Computed values

When Ga3Hf5S (P6_3/mcm, #193) is calculated with r2SCAN meta-GGA, the average QTAIM charge of Hf is 1.26 e, the average QTAIM charge of Ga is -1.59 e and the average QTAIM charge of S is -1.53 e. We ran r2SCAN meta-GGA on Au4Ga2Na (P2_1/c, #14) and found that its real part of the dielectric function at 633 nm is -12 and its ε2 at 633 nm is 23. When C12H8MnN6O5 (P-1, #2) is calculated with r2SCAN+rVV10, the a-axis hole mass mh,a is 35 m0. We ran r2SCAN meta-GGA on CaTiS3 (Pnma) and found that its compression modulus is 82 GPa. We ran r2SCAN meta-GGA on La2O2OsP2Ru (P-4m2, #115) and found that its interband ε2 at 3 eV is 8.5 and its interband ε2 at 5 eV is 5.0. We ran HSE06 hybrid DFT on CrN4Sr3 (Pnma, #62) and found that its theoretical VBM–CBM gap is 2.7 eV. When BeCoO6Si2 (Ibam, #72) is calculated with r2SCAN+U, the E above hull is 16 meV atom⁻¹ and the density is 2.97 g/cm^3. When Pt2Sn2Sr3 (Pbcm, #57) is calculated with r2SCAN meta-GGA, the D(EF) is 0.36 per eV per atom. When P4ON6 (Pc) is calculated with r2SCAN shifted to the HSE06 gap, the direct-transition absorption onset at α = 1 × 10⁴ cm⁻¹ is 6.14 eV, the theoretical absorption onset energy minus bandgap is 0.24 eV, the direct-transition absorption onset at α = 10 × 10⁴ cm⁻¹ is 6.41 eV, the direct absorption coefficient at 589 nm is 0.00 per μm and the η_max of an ideal 0.5 μm thick solar cell (direct transitions only) is 0.0 %. When Hf2NbPt (P4/mmm, #123) is calculated with r2SCAN meta-GGA, the CIE 1976 lightness is 81, the CIELAB red-green coordinate a* is -1, the CIELAB b* is 4 and the CIELAB chroma is 4. We ran r2SCAN meta-GGA on Cu2La8Rh (C2/m, #12) and found that its partial DOS of La 5d states at EF per eV and La atom is 0.79, its partial DOS of La 4f states at EF per eV and La atom is 0.094, its partial DOS of Rh 4d states at EF per eV and Rh atom is 0.28 and its partial DOS of Cu 3d states at EF per eV and Cu atom is 0.089. We ran r2SCAN meta-GGA on antiperovskite NNi3Zn and found that its interband ε2 at 3 eV is 11 and its interband ε2 at 5 eV is 12. We ran r2SCAN meta-GGA on Ca4InO5 (I4/m, #87) and found that its interband ε2 at 0.5 eV is 0.00, its interband ε2 at 0.75 eV is 0.00, its interband ε2 at 1 eV is 0.00, its interband ε2 at 1.25 eV is 0.00, its interband ε2 at 1.5 eV is 0.00 and its interband ε2 at 2 eV is 0.00. When MnInTiTe3 (P21/m) is calculated with r2SCAN+rVV10, the theoretical direct band gap is 0.35 eV and the theoretical SOC-corrected band gap is 0.24 eV. We ran r2SCAN meta-GGA on AgZnIn3 (P21/m) and found that its ρλ product along the least favorable axis is 16.1 ×10⁻¹⁶ Ω m². When AlPdSc2 (P4/mmm, #123) is calculated with r2SCAN meta-GGA, the D(EF) is 0.40 per eV per atom.